First-principles data

compound  symmetry  system  experiment  functional  remark  CBM depth below vacuum [eV]
β-TaNO  P21/c  (001) surface, 5.2 Å film  -  HSE06@PBE  -  4.04
SiSn  P3m1, no. 156  (11-20) surface, 4.2 Å thick hydrogen-passivated film  -  DFT-PBEsol  -  3.08
SnSi2Ge3  I-4m2, no. 119  (100) surface, 8.2 Å thick hydrogen-passivated film  -  DFT (LDA)  -  3.34
GeSiO4  Cmmm, no. 65  (010) surface, 6.1 Å thick film  -  HSE06@PBE  -  4.97
aluminum(III) oxide  R-3, no. 148  (11-20) surface, 9.6 Å thick film  Al2O3 (amorphous): electron affinity = 3 eV  DFT-PBEsol  -  3.63
HfSSe  -  sheet  -  DFT-PBEsol  -  5.08
thortveitite-type cadmium diarsenate  -  (110) surface, 10.9 Å thick film  -  DFT-PBEsol  -  5.35
HfSiO4  Cmmm  (010) surface, 9.8 Å film  -  DFT (LDA)  -  6.17
Cd3SeTe2  P3m1, no. 156  (11-20) surface, 6.7 Å thick film  -  DFT (LDA)  -  4.11
Na5ClBr4  I4/mmm  (100) surface, 6.3 Å film  -  DFT-PBE  -  2.37
Sb2STe2  R3m, no. 160  nanosheet, 2-layer-thick film  -  PBE+D3(BJ)  doubtful  3.91
In2S3  R-3m  sheet, 1 layer  -  DFT-HSE06  -  5.55
HfTiS2Se2  P2/m, no. 10  nanosheet, 3-layer-thick film  -  rVV10  -  5.63
ferruccite (sodium borofluoride)  Cmcm, no. 63  (001) surface, 13.7 Å thick film  -  DFT-PBE  -  1.30
bismuth sulphide  -  nanosheet  -  rSCAN  -  4.47
β-Cu2HgI4  I-42m  (101) surface, 5.4 Å film  -  DFT (LDA)  -  3.54
BiSbTe3  -  nanosheet  -  DFT-r2SCAN  doubtful  4.31
BaLa2Cl8  C2/m, no. 12  (100) surface, 4.2 Å thick film  -  DFT-PBEsol  -  3.45
thorium(IV) silicate  I4_1/amd, no. 141  (110) surface, 7.6 Å thick film  -  DFT (LDA)  -  3.28
PbBr2  P63mc  sheet, 3 layers  -  rev-vdW-DF2  doubtful  4.48
AlBN2  Cm  (010) surface, 4.1 Å film  -  HSE06@PBE  -  3.17
wurtzite aluminium arsenide  -  (10-10) surface, 10.5 Å thick film  AlAs (zincblende, F-43m): electron affinity = 3.5 eV (298 K)  r²SCAN+D3(BJ)  -  3.71
anticotunnite sodium monosulfide  -  (010) surface, 10.8 Å thick film  -  DFT-PBEsol  -  2.34
β-GaS  P63/mmc  sheet, 3 layers  -  optB86b-vdW  -  4.09
Sc2InN3  Immm, no. 71  (010) surface, 9.2 Å thick film  -  DFT-HSE06  -  2.15
zinc-blende SiGe  -  (110) surface, 7.9 Å thick hydrogen-passivated film  -  DFT-HSE06  -  3.06
Al2AsSb  R3m  (11-20) surface, 6.3 Å film  -  DFT-HSE06  -  4.90
chalcopyrite CuInSe2  I-42d  (110) surface, 4.1 Å film  CuInSe2 (I-42d): electron affinity = 4.58 eV  MS2  -  3.88
brookite titanium(IV) oxide  -  (010) surface, 4.6 Å thick film  TiO2 (rutile, P42/mnm): electron affinity = 3.9 eV (approximate)  DFT (LDA)  -  5.26
diantimony triselenide  Pnma, no. 62  nanosheet, 2-layer-thick film  Sb2Se3 (Pnma): electron affinity = 4.15 eV  r²SCAN+D3(BJ)-ATM  -  4.17
CdZnCl4  C2/m, no. 12  nanosheet, layer number N = 1  -  HSE06@PBE  -  3.36
zinc-blende CdS  F-43m  (110) surface, 12.4 Å film  CdS (P63mc): electron affinity = 4.5 eV  DFT-r2SCAN  -  4.34